DFT results

HSEsol predicts that a neutral vacancy on the Pd sublattice in cubic HoPdBi (F-43m) (24 atoms/cell) has a density of states within about 0.4 eV of the Fermi level of 0.587 states/eV per atom, a spin polarisation near the Fermi level of -66.94 %, a net spin moment of the cell of 30.6 μB and a largest spin moment on one atom of 4.041 μB.

HSE06 predicts that tetragonal Mg3Pd12Ga (P4/mmm) has a density of states within about 0.4 eV of the Fermi level of 0.634 states/eV per atom.

HSE06 gives Mg incorporated on the Ti sublattice in r-TiAl2 (with 12.5% magnesium) a density of states within about 0.4 eV of the Fermi level of 0.322 states/eV per atom.

r2SCAN predicts that hexagonal Co3Ru3Ge2Si (P-62m) has a density of states within about 0.4 eV of the Fermi level of 0.690 states/eV per atom, a spin polarisation near the Fermi level of -50.15 % and a largest spin moment on one atom of 1.862 μB.